Relaxed structures from a DFT study of the ligand transfer F* + Ga(CH3)3 → CH3* + GaF(CH3)2, which hands CH3 to a top Ga atom (originally bonded to 5 F) on GaF3(01-12) at its fivefold site

They can include metastable forms and reference structures, such as a clean host or a free molecule. Learned potentials proposed many of the starting structures, and made any amorphous part.

A slab (C3F144Ga49H9), relaxed in r2SCAN+rVV10 with the first 56 atoms held:
205
Lattice="14.2072 0 0 0.9766 14.1736 0 0 0 30" pbc="T T F"
F 6.819 0.623 6
F 13.922 0.623 6
F 3.511 4.167 6.001
F 10.614 4.166 6
F 7.306 7.71 6
F 14.411 7.71 6
F 3.999 11.253 6
F 11.103 11.253 6
F 2.131 0.551 7.268
F 9.235 0.551 7.268
F 4.355 1.89 7.332
F 11.459 1.89 7.331
F 5.927 4.095 7.269
F 13.031 4.095 7.268
F 1.047 5.433 7.332
F 8.151 5.433 7.331
F 2.62 7.638 7.269
F 9.723 7.638 7.268
F 4.843 8.977 7.332
F 11.947 8.977 7.331
F 6.415 11.182 7.269
F 13.519 11.181 7.269
F 1.536 12.52 7.332
F 8.639 12.52 7.331
Ga 0.254 0.226 7.605
Ga 7.357 0.226 7.605
Ga 4.05 3.77 7.606
Ga 11.153 3.77 7.605
Ga 0.742 7.313 7.606
Ga 7.846 7.313 7.605
Ga 4.538 10.857 7.606
Ga 11.642 10.857 7.605
Ga 3.792 0.278 8.02
Ga 10.896 0.278 8.02
Ga 0.484 3.821 8.02
Ga 7.588 3.821 8.02
Ga 4.28 7.365 8.02
Ga 11.384 7.365 8.02
Ga 0.973 10.908 8.02
Ga 8.076 10.908 8.02
F 7.137 2.047 8.249
F 14.241 2.047 8.249
F 2.252 3.317 8.225
F 9.355 3.317 8.225
F 3.829 5.591 8.25
F 10.933 5.591 8.249
F 6.048 6.86 8.226
F 13.151 6.86 8.225
F 7.626 9.134 8.249
F 14.729 9.134 8.25
F 2.74 10.403 8.226
F 9.844 10.403 8.225
F 4.318 12.678 8.249
F 11.421 12.678 8.249
F 6.536 13.947 8.225
F 13.639 13.947 8.225
F 4.587 3.44 9.457
F 11.672 3.448 9.472
F 1.205 7.026 9.541
F 8.375 6.993 9.46
F 5.069 10.532 9.458
F 12.158 10.54 9.467
F 1.718 14.085 9.495
F 8.864 14.084 9.464
F 3.422 0.884 9.706
F 10.538 0.89 9.712
F 7.223 4.427 9.711
F 14.257 4.454 9.673
F 3.917 7.964 9.709
F 11.042 7.976 9.713
F 7.701 11.52 9.706
F 14.785 11.494 9.706
F 5.775 0.9 10.846
F 0.989 2.209 10.82
F 2.469 4.409 10.792
F 6.263 7.981 10.834
F 2.946 11.505 10.825
F 12.883 0.901 10.941
F 8.121 2.259 10.872
F 9.574 4.444 10.889
F 4.837 5.77 10.871
F 11.914 5.788 10.875
F 1.49 9.296 10.94
F 8.604 9.346 10.867
F 10.047 11.536 10.858
F 5.31 12.873 10.862
F 12.396 12.886 10.872
F 13.384 7.974 11.002
Ga 7.574 0.481 11.211
Ga 4.271 4.01 11.204
Ga 11.378 4.017 11.225
Ga 8.059 7.567 11.207
Ga 4.746 11.097 11.204
Ga 11.85 11.107 11.217
Ga 0.476 0.447 11.295
Ga 0.715 3.992 11.354
Ga 0.975 7.532 11.398
Ga 1.199 11.082 11.45
Ga 4.037 0.471 11.47
Ga 11.126 0.483 11.482
Ga 7.822 4.03 11.482
Ga 4.528 7.556 11.475
Ga 11.613 7.571 11.488
Ga 8.305 11.117 11.476
F 2.243 0.028 11.817
F 9.317 0.071 11.831
F 3.738 2.304 11.825
F 10.831 2.316 11.846
F 6.014 3.6 11.837
F 13.132 3.594 11.837
F 7.526 5.856 11.838
F 2.757 7.06 11.81
F 9.798 7.144 11.808
F 4.23 9.386 11.83
F 11.299 9.407 11.836
F 6.497 10.697 11.825
F 13.59 10.696 11.839
F 0.902 12.903 11.836
F 8.015 12.949 11.837
F 0.438 5.763 11.87
F 7.211 1.131 12.98
F 3.848 4.629 12.988
F 11.073 4.656 13.015
F 7.69 8.212 12.972
F 4.37 11.754 12.966
F 11.472 11.771 12.982
F 0.206 1.025 13.111
F 1.309 3.471 13.056
F 11.632 0.143 13.245
F 4.599 0.157 13.223
F 8.371 3.697 13.238
F 5.117 7.199 13.208
F 12.078 7.212 13.238
F 0.763 8.004 13.216
F 1.77 10.724 13.173
F 8.836 10.786 13.236
F 2.526 1.096 14.381
F 6.272 4.61 14.411
F 1.485 5.773 14.411
F 3.049 8.134 14.373
F 10.039 8.154 14.43
F 5.377 9.571 14.419
F 6.752 11.712 14.445
F 2.037 12.989 14.362
F 9.573 1.054 14.503
F 4.841 2.495 14.499
F 11.958 2.478 14.462
F 8.654 6.004 14.489
F 12.404 9.579 14.478
F 13.849 11.738 14.478
F 9.133 13.098 14.477
Ga 4.953 11.349 14.649
Ga 7.764 0.718 14.672
Ga 4.476 4.287 14.67
Ga 11.547 4.252 14.728
Ga 8.25 7.81 14.665
Ga 12.04 11.367 14.668
Ga 1.044 4.075 14.762
F 13.423 4.542 14.844
Ga 0.78 0.611 14.883
Ga 4.76 7.819 15.048
Ga 1.46 11.296 14.971
Ga 4.265 0.704 15.078
Ga 11.386 0.7 15.087
Ga 8.056 4.248 15.086
Ga 1.287 7.705 15.141
Ga 11.836 7.801 15.086
Ga 8.542 11.334 15.094
F 13.208 0.259 15.335
F 6.615 7.342 15.347
F 13.589 7.3 15.294
F 6.121 0.265 15.361
F 7.587 2.397 15.42
F 2.797 3.821 15.431
F 9.899 3.774 15.395
F 4.317 5.934 15.446
F 8.084 9.487 15.43
F 0.896 9.601 15.376
F 3.312 10.886 15.37
F 10.395 10.92 15.381
F 4.767 13.028 15.403
F 0.543 2.468 15.463
F 11.344 5.913 15.452
F 11.882 13.028 15.464
F 1.321 0.233 16.599
F 3.992 1.255 16.712
F 11.101 1.284 16.71
F 7.667 4.789 16.696
F 11.413 8.336 16.696
F 4.551 8.421 16.678
F 1.163 11.909 16.676
F 8.176 11.905 16.7
H 2.354 6.341 17.031
C 1.722 7.227 16.977
H 2.264 8.046 17.445
H 0.791 7.05 17.515
H 3.793 11.408 17.935
H 4.453 13.059 18.039
H 12.938 0.119 18.136
Ga 1.946 13.126 18.07
C 3.69 12.379 18.421
C 14.545 13.808 18.883
H 13.98 12.992 19.337
H 3.855 12.242 19.489
H 13.802 0.359 19.663

A slab (C3F144Ga49H9), relaxed in r2SCAN+rVV10 with the first 56 atoms held:
205
Lattice="14.2072 0 0 0.9766 14.1736 0 0 0 30" pbc="T T F"
F 6.819 0.623 6
F 13.922 0.623 6
F 3.511 4.167 6.001
F 10.614 4.166 6
F 7.306 7.71 6
F 14.411 7.71 6
F 3.999 11.253 6
F 11.103 11.253 6
F 2.131 0.551 7.268
F 9.235 0.551 7.268
F 4.355 1.89 7.332
F 11.459 1.89 7.331
F 5.927 4.095 7.269
F 13.031 4.095 7.268
F 1.047 5.433 7.332
F 8.151 5.433 7.331
F 2.62 7.638 7.269
F 9.723 7.638 7.268
F 4.843 8.977 7.332
F 11.947 8.977 7.331
F 6.415 11.182 7.269
F 13.519 11.181 7.269
F 1.536 12.52 7.332
F 8.639 12.52 7.331
Ga 0.254 0.226 7.605
Ga 7.357 0.226 7.605
Ga 4.05 3.77 7.606
Ga 11.153 3.77 7.605
Ga 0.742 7.313 7.606
Ga 7.846 7.313 7.605
Ga 4.538 10.857 7.606
Ga 11.642 10.857 7.605
Ga 3.792 0.278 8.02
Ga 10.896 0.278 8.02
Ga 0.484 3.821 8.02
Ga 7.588 3.821 8.02
Ga 4.28 7.365 8.02
Ga 11.384 7.365 8.02
Ga 0.973 10.908 8.02
Ga 8.076 10.908 8.02
F 7.137 2.047 8.249
F 14.241 2.047 8.249
F 2.252 3.317 8.225
F 9.355 3.317 8.225
F 3.829 5.591 8.25
F 10.933 5.591 8.249
F 6.048 6.86 8.226
F 13.151 6.86 8.225
F 7.626 9.134 8.249
F 14.729 9.134 8.25
F 2.74 10.403 8.226
F 9.844 10.403 8.225
F 4.318 12.678 8.249
F 11.421 12.678 8.249
F 6.536 13.947 8.225
F 13.639 13.947 8.225
F 4.583 3.43 9.455
F 11.673 3.449 9.472
F 1.206 7.032 9.545
F 8.38 6.984 9.454
F 12.165 10.544 9.465
F 5.033 10.564 9.5
F 1.749 14.063 9.457
F 8.859 14.088 9.466
F 3.413 0.869 9.712
F 10.517 0.892 9.706
F 7.221 4.422 9.713
F 14.259 4.463 9.671
F 3.903 7.967 9.7
F 11.045 7.976 9.713
F 7.711 11.522 9.705
F 14.82 11.492 9.718
F 0.989 2.226 10.783
F 2.466 4.411 10.801
F 4.832 5.755 10.842
F 6.266 7.964 10.816
F 10.054 11.541 10.843
F 5.765 0.895 10.853
F 12.865 0.904 10.857
F 8.115 2.256 10.879
F 9.576 4.441 10.895
F 11.916 5.789 10.876
F 8.624 9.334 10.856
F 2.958 11.523 10.916
F 5.29 12.869 10.927
F 12.397 12.894 10.865
F 13.388 7.975 11.004
F 1.497 9.306 10.976
Ga 0.458 0.457 11.203
Ga 7.566 0.475 11.216
Ga 4.271 4.004 11.201
Ga 11.38 4.021 11.225
Ga 8.063 7.565 11.198
Ga 11.851 11.112 11.216
Ga 4.755 11.084 11.302
Ga 0.714 4.001 11.356
Ga 0.979 7.539 11.402
Ga 4.528 7.541 11.445
Ga 4.022 0.47 11.479
Ga 11.123 0.485 11.473
Ga 7.821 4.027 11.484
Ga 11.615 7.576 11.487
Ga 1.202 11.098 11.489
Ga 8.317 11.109 11.473
F 2.202 0.082 11.838
F 9.318 0.078 11.838
F 3.724 2.308 11.821
F 10.839 2.316 11.843
F 6.01 3.602 11.843
F 13.136 3.592 11.833
F 7.529 5.853 11.834
F 2.759 7.045 11.805
F 9.801 7.138 11.806
F 4.225 9.346 11.842
F 11.302 9.41 11.834
F 6.529 10.648 11.804
F 13.588 10.705 11.833
F 8.019 12.943 11.836
F 15.096 12.945 11.823
F 0.438 5.765 11.878
F 0.086 1.124 12.982
F 7.2 1.134 12.983
F 3.838 4.619 12.992
F 11.095 4.652 13.024
F 7.677 8.201 12.965
F 11.479 11.786 12.974
F 1.28 3.463 13.079
F 4.48 11.656 13.092
F 4.574 0.202 13.235
F 11.665 0.164 13.24
F 8.374 3.702 13.242
F 5.128 7.107 13.162
F 12.086 7.212 13.233
F 0.769 7.993 13.224
F 1.728 10.801 13.223
F 8.883 10.773 13.217
F 5.384 9.465 14.345
F 2.457 1.108 14.434
F 11.975 2.481 14.437
F 6.272 4.598 14.417
F 1.47 5.763 14.438
F 3.055 8.089 14.39
F 10.042 8.154 14.4
F 6.813 11.723 14.372
F 2.052 13.083 14.401
F 9.576 1.078 14.483
F 4.824 2.485 14.502
F 8.647 6.01 14.495
F 12.407 9.581 14.469
F 13.84 11.766 14.458
F 9.15 13.118 14.455
Ga 0.689 0.668 14.646
Ga 7.767 0.725 14.671
Ga 11.552 4.247 14.742
Ga 4.477 4.273 14.667
Ga 8.257 7.82 14.654
Ga 12.055 11.379 14.662
Ga 1.05 4.064 14.796
Ga 4.787 7.784 14.944
Ga 5.044 11.276 14.874
F 13.437 4.494 14.958
Ga 4.266 0.68 15.094
Ga 11.381 0.709 15.083
Ga 8.061 4.25 15.09
Ga 11.832 7.817 15.076
Ga 1.455 11.323 15.07
Ga 8.543 11.352 15.068
Ga 1.262 7.724 15.154
F 13.575 7.291 15.302
F 3.274 10.824 15.318
F 6.126 0.28 15.386
F 13.263 0.317 15.384
F 7.592 2.402 15.427
F 9.901 3.774 15.402
F 4.338 5.932 15.439
F 11.348 5.914 15.44
F 6.616 7.342 15.359
F 8.092 9.489 15.418
F 0.857 9.589 15.361
F 10.41 10.933 15.356
F 4.724 13.074 15.359
F 11.888 13.062 15.449
F 0.582 2.401 15.485
F 2.798 3.825 15.453
F 5.608 10.859 16.581
F 3.889 1.296 16.685
F 11.107 1.346 16.683
F 7.665 4.803 16.697
F 4.529 8.313 16.674
F 11.375 8.333 16.683
F 8.29 11.915 16.7
F 1.19 12.012 16.662
H 2.574 6.568 17.044
C 1.695 7.205 16.981
H 0.832 6.688 17.404
H 1.874 8.104 17.569
H 7.755 9.494 18.043
H 2.922 10.599 18.044
H 7.056 7.856 18.058
Ga 5.246 9.609 18.054
C 6.976 8.863 18.47
C 3.623 10.306 18.826
H 3.852 11.189 19.424
H 7.129 8.802 19.548
H 3.148 9.57 19.475

A slab (CF143Ga48H3), relaxed in r2SCAN+rVV10 with the first 56 atoms held:
195
Lattice="14.2072 0 0 0.9766 14.1736 0 0 0 30" pbc="T T F"
F 6.819 0.623 6
F 13.922 0.623 6
F 3.511 4.167 6.001
F 10.614 4.166 6
F 7.306 7.71 6
F 14.411 7.71 6
F 3.999 11.253 6
F 11.103 11.253 6
F 2.131 0.551 7.268
F 9.235 0.551 7.268
F 4.355 1.89 7.332
F 11.459 1.89 7.331
F 5.927 4.095 7.269
F 13.031 4.095 7.268
F 1.047 5.433 7.332
F 8.151 5.433 7.331
F 2.62 7.638 7.269
F 9.723 7.638 7.268
F 4.843 8.977 7.332
F 11.947 8.977 7.331
F 6.415 11.182 7.269
F 13.519 11.181 7.269
F 1.536 12.52 7.332
F 8.639 12.52 7.331
Ga 0.254 0.226 7.605
Ga 7.357 0.226 7.605
Ga 4.05 3.77 7.606
Ga 11.153 3.77 7.605
Ga 0.742 7.313 7.606
Ga 7.846 7.313 7.605
Ga 4.538 10.857 7.606
Ga 11.642 10.857 7.605
Ga 3.792 0.278 8.02
Ga 10.896 0.278 8.02
Ga 0.484 3.821 8.02
Ga 7.588 3.821 8.02
Ga 4.28 7.365 8.02
Ga 11.384 7.365 8.02
Ga 0.973 10.908 8.02
Ga 8.076 10.908 8.02
F 7.137 2.047 8.249
F 14.241 2.047 8.249
F 2.252 3.317 8.225
F 9.355 3.317 8.225
F 3.829 5.591 8.25
F 10.933 5.591 8.249
F 6.048 6.86 8.226
F 13.151 6.86 8.225
F 7.626 9.134 8.249
F 14.729 9.134 8.25
F 2.74 10.403 8.226
F 9.844 10.403 8.225
F 4.318 12.678 8.249
F 11.421 12.678 8.249
F 6.536 13.947 8.225
F 13.639 13.947 8.225
F 4.585 3.444 9.458
F 11.671 3.453 9.473
F 1.202 7.017 9.541
F 8.376 6.997 9.46
F 5.071 10.532 9.459
F 12.159 10.541 9.473
F 1.706 14.09 9.511
F 8.862 14.086 9.463
F 3.426 0.876 9.709
F 10.546 0.892 9.711
F 7.223 4.43 9.71
F 14.262 4.448 9.678
F 3.914 7.965 9.708
F 11.046 7.981 9.713
F 7.708 11.519 9.709
F 14.75 11.525 9.68
F 5.772 0.899 10.841
F 0.988 2.204 10.844
F 2.465 4.412 10.798
F 6.262 7.987 10.832
F 2.95 11.499 10.799
F 8.12 2.262 10.871
F 9.573 4.453 10.889
F 4.833 5.775 10.872
F 11.916 5.795 10.873
F 1.476 9.285 10.876
F 8.608 9.35 10.867
F 10.057 11.542 10.88
F 5.313 12.864 10.874
F 12.4 12.884 10.872
F 12.89 0.892 10.966
F 13.387 7.979 11.01
Ga 7.57 0.484 11.212
Ga 4.268 4.011 11.208
Ga 11.376 4.022 11.228
Ga 8.058 7.571 11.207
Ga 4.753 11.097 11.209
Ga 11.858 11.11 11.227
Ga 0.478 0.443 11.332
Ga 0.714 3.989 11.365
Ga 0.973 7.529 11.399
Ga 1.198 11.073 11.371
Ga 4.038 0.471 11.478
Ga 11.123 0.486 11.485
Ga 7.821 4.033 11.482
Ga 4.53 7.558 11.473
Ga 11.612 7.573 11.487
Ga 8.308 11.12 11.48
F 2.248 0.004 11.81
F 9.313 0.066 11.818
F 3.732 2.304 11.821
F 10.825 2.321 11.84
F 6.012 3.605 11.835
F 13.129 3.6 11.84
F 7.523 5.862 11.835
F 2.755 7.075 11.818
F 9.799 7.149 11.809
F 4.226 9.39 11.826
F 11.308 9.412 11.841
F 6.5 10.693 11.832
F 13.609 10.696 11.844
F 0.916 12.869 11.84
F 8.011 12.949 11.835
F 0.44 5.767 11.878
F 7.201 1.133 12.974
F 3.849 4.64 12.984
F 11.078 4.673 13.015
F 7.689 8.221 12.969
F 4.342 11.732 12.984
F 11.541 11.772 13.007
F 1.298 3.472 13.07
F 1.789 10.586 13.073
F 4.595 0.137 13.223
F 11.621 0.141 13.239
F 0.232 0.975 13.156
F 8.37 3.707 13.238
F 5.109 7.227 13.213
F 12.089 7.227 13.237
F 0.775 8.02 13.232
F 8.856 10.794 13.236
F 1.966 12.902 14.308
F 2.518 1.055 14.373
F 9.557 1.072 14.441
F 4.842 2.493 14.426
F 11.953 2.498 14.436
F 6.273 4.616 14.422
F 1.471 5.759 14.43
F 3.038 8.154 14.39
F 10.042 8.169 14.42
F 6.762 11.719 14.407
F 8.655 6.017 14.477
F 5.341 9.6 14.468
F 12.436 9.603 14.467
F 9.136 13.107 14.483
Ga 7.758 0.731 14.671
Ga 4.479 4.272 14.666
Ga 11.552 4.266 14.73
Ga 8.252 7.817 14.664
Ga 4.968 11.384 14.671
Ga 12.038 11.372 14.717
F 13.903 11.716 14.746
Ga 1.043 4.047 14.788
Ga 1.523 11.206 14.78
F 13.425 4.546 14.868
Ga 0.78 0.57 14.981
Ga 4.248 0.722 15.087
Ga 11.363 0.73 15.078
Ga 8.06 4.257 15.091
Ga 4.757 7.812 15.061
Ga 11.834 7.818 15.079
Ga 8.541 11.345 15.088
Ga 1.3 7.661 15.158
F 13.157 0.272 15.318
F 13.598 7.346 15.297
F 6.612 7.353 15.343
F 6.116 0.278 15.352
F 7.59 2.411 15.423
F 2.806 3.812 15.426
F 9.904 3.798 15.394
F 4.304 5.931 15.425
F 11.355 5.939 15.444
F 8.078 9.495 15.417
F 10.39 10.911 15.393
F 3.284 10.951 15.41
F 4.8 13.036 15.442
F 0.549 2.458 15.505
F 0.994 9.665 15.528
F 11.856 13.043 15.453
F 2.252 14.154 16.553
F 10.991 1.335 16.671
F 4.014 1.381 16.678
F 7.689 4.827 16.693
F 4.527 8.388 16.693
F 11.424 8.393 16.676
F 8.151 11.899 16.691
C 1.714 7.215 17.005
H 2.345 6.329 17.067
H 0.775 7.041 17.53
H 2.25 8.038 17.471
